crystal & symmetry & system & functional & remark & result & observed \\
\hline
Ni2CrSe4 & C2/m & - & DFT (r2SCAN) & - & largest atomic moment 2.78 μB; magnetisation 0.00 T; size of the spin polarisation at Fermi level 0.00 % & - \\
tetragonal Sn$_2$Mg$_2$Ba & P4/nmm & - & DFT (r2SCAN) & - & density 4.81 g/cm³; energy above competing phases 10 meV/atom; cohesive energy 2.96 eV/atom; states at Fermi level 0.22 per eV per atom & - \\
tetragonal cadmium silicon diphosphide & I$\bar{4}$2d & - & r2SCAN+rVV10 & - & lattice thermal conductivity in its best direction at 300 K by the Boltzmann equation in r2SCAN 13.22 W/(m K) & - \\
tetragonal ordered Hg$_{0.25}$Zn$_{0.75}$Te & I$\bar{4}$2m & temperature: 600, bands: hse06, carriers: electrons, doping: 19 & AMSET without the carriers' screening of phonons (r2SCAN's bands fitted to HSE06's, with spin-orbit coupling) & - & mobility of electrons at 600 K by AMSET 261 cm²/(V s); mobility of electrons at 600 K by AMSET along the second-best axis 267 cm²/(V s); share of polar phonons in the pure crystal's scattering of electrons at 600 K 95 %; rate at which polar phonons scatter electrons in the pure crystal at 600 K 54.5 per ps; mobility with 10¹⁹ electrons per cm³ at 600 K by AMSET 180 cm²/(V s); conductivity with 10¹⁹ electrons per cm³ at 600 K by AMSET 288 S/cm & - \\
cubic TcReTi$_2$ & Fm$\bar{3}$m & - & DFT (r2SCAN) & - & shear modulus 77 GPa; Young's modulus 208 GPa & - \\
trigonal MgLi$_2$O$_2$ & P$\bar{3}$m1 & - & Boltzmann equation in r2SCAN & - & share of the lattice thermal conductivity that is tunnelling between modes at 300 K by the Boltzmann equation in r2SCAN 2.32 %; ratio of the best direction's lattice thermal conductivity to the worst's at 300 K by the Boltzmann equation in r2SCAN 1.55; lattice thermal conductivity in its worst direction at 300 K by the Boltzmann equation in r2SCAN 12.67 W/(m K); mean width of the phonons, as a share of their frequency, at 300 K by the Boltzmann equation in r2SCAN 1.38 %; mean lattice thermal conductivity in r2SCAN at 300 K 17.31 W/(m K) & - \\
Ca5Hg3 & I4/mcm & (103) surface & DFT (r2SCAN) & - & surface energy 0.63 J/m2 & - \\
orthorhombic Ag$_4$BaTe$_3$ & Cmcm & - & r2SCAN+rVV10 & - & bulk modulus 45 GPa & - \\
monoclinic thallous thiocarbonate & C2/c & - & hybrid DFT (HSE06) & - & calculated least direct gap 2.88 eV; calculated band gap with spin-orbit coupling 2.64 eV; density 4.70 g/cm³; energy above competing phases 91 meV/atom & - \\
monoclinic GaIn$_2$Cu$_3$Se$_6$ & C2 & - & DFT (r2SCAN) & - & lattice thermal conductivity along a at 300 K by the Boltzmann equation in r2SCAN 5.47 W/(m K); lattice thermal conductivity along b at 300 K by the Boltzmann equation in r2SCAN 5.83 W/(m K); lattice thermal conductivity along c at 300 K by the Boltzmann equation in r2SCAN 5.75 W/(m K); free path beyond which half of the heat is carried at 300 K by the Boltzmann equation in r2SCAN 232.6 nm; mean lattice thermal conductivity with one isotope of each element at 300 K by the Boltzmann equation in r2SCAN 5.71 W/(m K); share of the heat-carrying phonons' scattering that is by four-phonon collisions at 300 K by the Boltzmann equation in r2SCAN 14.7 % & - \\
Na2Zn2O3 & P43212 & - & DFT (r2SCAN) & - & density 4.21 g/cm³; energy above competing phases -16 meV/atom; cohesive energy 3.53 eV/atom & - \\
hexagonal Al$_3$Cu$_2$Ba & P6/mmm & - & phonons alone in r2SCAN, at 300 K & - & mean free path of electrons at 300 K in r2SCAN 9.8 nm & - \\
tetragonal InZn$_2$NaTe$_4$ & I$\bar{4}$2m & - & DFT (r2SCAN) & - & shear modulus 12 GPa; Young's modulus 32 GPa & - \\
cubic dizinc titanate & Fd$\bar{3}$m & temperature: 300, mass of: Zn, mass: 50.9 & Boltzmann equation in PET-MAD, on a structure that the potential relaxed and DFT didn't, with Zn's mass set to 50.9 & - & share of the lattice thermal conductivity that is tunnelling between modes at 300 K by the Boltzmann equation in a learned potential, with one element's mass changed 7.98 %; share of the heat-carrying phonons' scattering that is by four-phonon collisions at 300 K by the Boltzmann equation in a learned potential, with one element's mass changed 6.5 %; free path beyond which half of the heat is carried at 300 K by the Boltzmann equation in a learned potential, with one element's mass changed 46.1 nm; lattice thermal conductivity along a at 300 K by the Boltzmann equation in a learned potential, with one element's mass changed 10.00 W/(m K); lattice thermal conductivity along b at 300 K by the Boltzmann equation in a learned potential, with one element's mass changed 10.00 W/(m K); lattice thermal conductivity along c at 300 K by the Boltzmann equation in a learned potential, with one element's mass changed 10.00 W/(m K) & - \\
LaAlGe2 & P-3m1 & - & r2SCAN with the coupling to phonons & - & Sommerfeld coefficient γ in r2SCAN, with any correction for spin-orbit coupling 6.96 mJ/(mol K²) & - \\
Sr3TaSb3O & Pnma & - & hybrid DFT (HSE06) & - & calculated least direct gap 1.44 eV & - \\
monoclinic Rb$_5$Sb$_2$P$_2$(201) surface & C2/m & - & DFT (r2SCAN) & - & surface energy 0.23 J/m2 & - \\
rhombohedral Cr$_3$InMn$_2$Se$_8$ & R$\bar{3}$m & - & DFT (r2SCAN) & - & largest atomic moment 4.25 μB; magnetisation 0.70 T; lead of parallel spins over the best other order 3 meV per magnetic atom & - \\
cinnabar-type mercuric selenide & P3$_2$21 & - & r2SCAN+rVV10 & - & lattice thermal conductivity along a at 300 K by the Boltzmann equation in r2SCAN 0.58 W/(m K); lattice thermal conductivity along b at 300 K by the Boltzmann equation in r2SCAN 0.58 W/(m K); lattice thermal conductivity along c at 300 K by the Boltzmann equation in r2SCAN 0.80 W/(m K); free path beyond which half of the heat is carried at 300 K by the Boltzmann equation in r2SCAN 10.0 nm; mean lattice thermal conductivity with one isotope of each element at 300 K by the Boltzmann equation in r2SCAN 0.66 W/(m K); share of the heat-carrying phonons' scattering that is by four-phonon collisions at 300 K by the Boltzmann equation in r2SCAN 25.3 % & HgSe (F-43m): thermal conductivity 1 W/(m K) (300 K), thermal conductivity 1 W/(m K) (300 K, lattice part) \\
orthorhombic Ag$_3$Pd$_2$Li & Cmmm & - & r2SCAN+rVV10 & - & energy of formation -0.15 eV/atom & - \\
monoclinic WLuO$_4$ & P2/c & - & r2SCAN+U & - & lowest optical vibration 105 cm⁻¹ & - \\
monoclinic Y$_2$CaTe$_4$ & C2/m & - & hybrid DFT (HSE06) & - & static permittivity 13.1 & - \\
rhombohedral CrLi$_4$Cl$_6$F & R3 & - & r2SCAN+U & the magnetic order is undecided & net moment 0.00 μB/atom & - \\
triclinic Zn$_3$Cu$_6$As$_4$S$_{12}$ & P1 & - & hybrid DFT (HSE06) & - & calculated least direct gap 1.77 eV; calculated band gap with spin-orbit coupling 1.75 eV & - \\
Ge4TeSe3 & Pmn21 & (110) surface & r2SCAN+rVV10 & - & surface energy 0.34 J/m2 & - \\
orthorhombic ZrLa$_2$O$_5$ & Pnma & - & hybrid DFT (HSE06) & - & lattice thermal conductivity in HSE06 at 300 K in the best direction 4.08 W/(m K) & - \\
tetragonal NiZnGeO$_4$ & P4$_1$22 & - & r2SCAN+U & without scattering by spins & lattice thermal conductivity along a at 300 K by the Boltzmann equation in r2SCAN+U 20.62 W/(m K); lattice thermal conductivity along b at 300 K by the Boltzmann equation in r2SCAN+U 20.62 W/(m K); lattice thermal conductivity along c at 300 K by the Boltzmann equation in r2SCAN+U 22.05 W/(m K); lattice thermal conductivity in its best direction at 300 K by the Boltzmann equation in r2SCAN+U 22.05 W/(m K); mean lattice thermal conductivity with one isotope of each element at 300 K by the Boltzmann equation in r2SCAN+U 21.61 W/(m K) & - \\
orthorhombic AlPtY & Pnma & - & Eliashberg theory (on r2SCAN's linear response, with PBEsol's spin-orbit correction) & - & product of λ and the phonons' mean square energy in r2SCAN, with any correction for spin-orbit coupling 123 meV²; logarithmic mean energy of the phonons that couple in r2SCAN, with any correction for spin-orbit coupling 12.8 meV & - \\
cubic MnU(210) surface & Fd$\bar{3}$m & - & DFT-PBEsol & - & work function 3.69 eV & - \\
cubic In$_2$CuSe$_4$ & Fd$\bar{3}$m & spin-orbit: if heavy & phonons alone in r2SCAN, at 300 K & - & phonon-limited resistivity at 300 K 44.92 μΩ cm; mean free path of electrons at 300 K in r2SCAN, with any correction for spin-orbit coupling 7.3 nm & - \\
cubic BiHgLi$_2$ & F$\bar{4}$3m & - & r2SCAN+rVV10 & - & net moment 0.00 μB/atom & - \\
tetragonal InZn$_2$AgS$_4$ & I$\bar{4}$ & carriers: electrons & a thermal average over PBEsol's bands (fitted to HSE06's) & - & electrons' conductivity mass on HSE06's bands 0.198 mₑ & - \\